Simulation summary

PBEsol predicts that Fe2 Ni1 Pd1 (P4/mmm) ((001) biaxial strain, ε$_∥$ = +3%, ε$_⊥$ = 0) has a magnetic moment per atom of 1.65 μB/atom.